- CsRbSr2Cl6 (space group Amm2), +0.5% biaxial strain in the (001) plane: PET-OMAD-S+D3(BJ) (machine-learned potential) atomic volume 30.4 Å³/atom
- Fe3Ni5Pt4 (space group Pmmm, #47), +2.4% [001] uniaxial strain: MACE-MPA-0 (machine-learned potential) atomic volume 13.1 Å³/atom
- In4SSe3 (space group P3m1, #156): PBE+D3(BJ) atomic volume 28.3 Å³/atom
- CN2Nb2Ta (space group P-6m2, #187): PET-OMAD-S (machine-learned potential) atomic volume 10.9 Å³/atom
- Li6MnV2F18 (space group P1): PBE+U atomic volume 11.2 Å³/atom
- Ba2ZrTiO6 (space group Amm2): DFT (PBEsol) atomic volume 13.8 Å³/atom
- SeTe3W2 (space group P3m1, #156): PBE+D3(BJ) atomic volume 23.1 Å³/atom
- MgZn3O4 (space group P3m1), at 3 GPa: DFT (PBEsol) atomic volume 11.6 Å³/atom
- MoSeS (space group P-3m1): GFN1-xTB (tight binding) (remark: doubtful: it relaxed to a cell whose proportions differ from the given one's by over 8%) atomic volume 19.0 Å³/atom
- C2Ge2Si3Sn (space group Pm, #6), under biaxial strain of -1.6% in the (010) plane: GFN1-xTB (tight binding) atomic volume 16.7 Å³/atom
- CaCoNiP2 (space group I-4m2, #119), +3.6% [001] uniaxial strain: CHGNet 0.3.0 (machine-learned potential) atomic volume 14.3 Å³/atom
- BIn5N6 (space group Cm, #8): GFN1-xTB (tight binding) atomic volume 15.3 Å³/atom